Calculated properties

Calculations on Nb₄HgC₂As in P-6m2 with PET-OMAD-S (machine-learned potential) (remark: without LO-TO splitting) yield a top optical phonon of 630 cm⁻¹.
Calculations on Pt₈Cu in I4/mmm with GGA-PBEsol (remark: without LO-TO splitting) yield a top optical phonon of 191 cm⁻¹.
With GGA-PBEsol, we obtain for Y₂MnZrS₆ in R3 (remark: without LO-TO splitting) a top optical phonon of 341 cm⁻¹.
Calculations on CsKZn₂As₂ in P-3m1 with BLYP (remark: without LO-TO splitting) yield a top optical phonon of 214 cm⁻¹.
Calculations on Au₂CdZn in I4/mmm with GGA-PBEsol (remark: without LO-TO splitting) yield a top optical phonon of 155 cm⁻¹.
With SevenNet-l3i5 (machine-learned potential), we obtain for Mg3Au2Zn in Cmmm (remark: without LO-TO splitting) a top optical phonon of 238 cm⁻¹.
Calculations on Ti₂CrZn in P4/mmm with GGA-PBEsol (remark: without LO-TO splitting) yield a top optical phonon of 298 cm⁻¹.
With MACE-MPA-0 (machine-learned potential), we obtain for Mn₂Pd₃Ni in C2/m (remark: without LO-TO splitting) a top optical phonon of 206 cm⁻¹.